Ba2ScAlSe5 (Cmc21)
functional: HSE06
computed least direct gap: 2.57 eV
computed band gap with spin-orbit coupling: 2.26 eV
computed least direct gap with spin-orbit coupling: 2.44 eV

trigonal KPbBiCl$_{6}$ (P$\bar{3}$1c, trigonal)
functional: HSE06
computed least direct gap: 4.26 eV
computed band gap with spin-orbit coupling: 3.41 eV
computed least direct gap with spin-orbit coupling: 3.41 eV

rhombohedral Li$_{2}$CdZnP$_{2}$ (R3m, rhombohedral)
functional: HSE06
computed least direct gap: 1.81 eV
computed band gap with spin-orbit coupling: 1.80 eV

rhombohedral Na$_{2}$ScPuO$_{6}$ (R$\bar{3}$, rhombohedral)
functional: HSE06
computed least direct gap: 3.16 eV

monoclinic C$_{7}$H$_{3}$ClN$_{4}$ (P2$_{1}$/c, monoclinic)
functional: HSE06
computed least direct gap: 2.72 eV
computed band gap with spin-orbit coupling: 2.72 eV

monoclinic Na$_{2}$Rh$_{2}$GeS$_{6}$ (C2/m, monoclinic)
functional: HSE06
computed least direct gap: 2.77 eV
computed band gap with spin-orbit coupling: 2.62 eV

K3NdAc2Te6 (C2/m)
functional: HSE06
remark: 4f levels left out
computed least direct gap: 2.41 eV
computed band gap with spin-orbit coupling: 2.00 eV
computed least direct gap with spin-orbit coupling: 2.13 eV

tetragonal Hf$_{2}$ZrPt$_{4}$Sb$_{4}$ (I$\bar{4}$2m, tetragonal)
functional: HSE06
computed least direct gap: 1.78 eV
computed band gap with spin-orbit coupling: 1.32 eV
computed least direct gap with spin-orbit coupling: 1.66 eV